Calculated properties

1. Al$_{2}$GaP$_{3}$ [Cc]: DFT-PBE energy relative to the Imm2 order -0.044 meV/atom